First-principles data

According to r2SCAN, Nb6FeNi (Pm-3) has a d ln M/d ln V of 1.72 and a B of 181 GPa. At the r2SCAN level, BaCoRuGe2 (I-4m2) shows a d ln M/d ln V of 15.9 and a B of 58.8 GPa. At the r2SCAN level, La4Ag2ZnAl (R-3m) shows a d ln M/d ln V of -2.60 and a B of 51.1 GPa. At the r2SCAN level, MnAg3Au4 (I4/mmm) shows a d ln M/d ln V of 0.16 and a B of 125 GPa. According to r2SCAN+U, W2O5 (P2/m) has a d ln M/d ln V of 0.80 and a B of 207 GPa. According to r2SCAN, BaLa2Ni9 (R-3m) has a d ln M/d ln V of 2.64 and a B of 111 GPa. According to r2SCAN+U, Co2Sc2O7 (I41/a) has a d ln M/d ln V of 1.43 and a B of 229 GPa. According to r2SCAN, CeMgTl (P-62m) has a d ln M/d ln V of 0.15 and a B of 50.3 GPa. According to r2SCAN, Ti3ZnAl (Cmcm) has a d ln M/d ln V of 1.10 and a B of 112 GPa. At the r2SCAN level, FeB-type MnB (Pnma) shows a d ln M/d ln V of 0.85 and a B of 268 GPa. At the r2SCAN level, La3Ag2In (P-3m1) shows a d ln M/d ln V of -4.41 and a B of 51.1 GPa. At the r2SCAN level, Sc6NiCu (I4/mmm) shows a d ln M/d ln V of -0.54 and a B of 68.4 GPa. According to r2SCAN+U, tetragonal MoO2 has a d ln M/d ln V of 0.52 and a B of 242 GPa. At the r2SCAN level, Ba4Mg3Ag2 (C2/m) shows a d ln M/d ln V of 1.40 and a B of 15.8 GPa. According to r2SCAN, Ti5Ga3 (P63/mcm) has a d ln M/d ln V of 1.57 and a B of 125 GPa. According to r2SCAN, Zr2CoPt (Amm2) has a d ln M/d ln V of 3.11 and a B of 151 GPa. At the r2SCAN level, MgHfCu2 (P4/mmm) shows a d ln M/d ln V of -0.68 and a B of 90.0 GPa. At the r2SCAN level, MnTa2Se4 (C2/m) shows a d ln M/d ln V of 0.22 and a B of 79.6 GPa. At the r2SCAN level, CuCoOS (P21/m) shows a d ln M/d ln V of 0.13 and a B of 40.7 GPa. According to r2SCAN, Ti2AgC (R-3m) has a d ln M/d ln V of 4.13 and a B of 131 GPa. According to r2SCAN, ScMnGa2 (Cmcm) has a d ln M/d ln V of 0.74 and a B of 89.4 GPa. According to r2SCAN, Y2Fe5B4 (Fmmm) has a d ln M/d ln V of 1.63 and a B of 160 GPa. According to r2SCAN, Ti5Ru (P4/mmm) has a d ln M/d ln V of 2.09 and a B of 130 GPa. According to r2SCAN, ScTi6Sn4 (R-3m) has a d ln M/d ln V of 1.58 and a B of 101 GPa.